Simulation summary

Formula & Symmetry & Theory & Result \\
\hline
HfSnO4 & I41md & PBE & volume 12.7 Å³/atom \\
Pd2SrGe2 & I4/mmm & PBE & density of states within about 0.2 eV of the Fermi level 0.564 states/eV per atom \\
Sn3KP3 & Pnma & PBE & volume 29.5 Å³/atom \\
Ag2SeBr6 & Fm-3m & PBE+D3(BJ) & hole mass (harmonic mean over directions) 0.962 m_e \\